[DFT-PBEsol] ordered Ba5In0.5Ga0.5 in I4/mmm, no. 139: near-Fermi-level density of states (DOS, window half-width ≈ 0.4 eV) = 1.394 states/eV per atom, GH = 7.40 GPa, E_VRH = 18.03 GPa, maximum zone-centre vibrational frequency of the computational cell = 104.5 1/cm, mixing energy relative to Ba5Ga and Ba5In in the P4/mmm structure = 3.919 meV/atom, Poisson's ratio νH in the Hill approximation = 0.218
[DFT-r2SCAN] Ti3AgGa2 in P4/mmm: lowest optical phonon frequency at Γ (imaginary shown as negative) = 88.60 1/cm
[DFT-HSE06] In2AlGaSe4 in P1, no. 1, under biaxial strain of +0.8% in the (001) plane: calculated smallest direct gap = 1.341 eV
[DFT-PBEsol] FeRh2In in P4/mmm, no. 123, at 9 GPa: calculated electronic band gap = 0.00 eV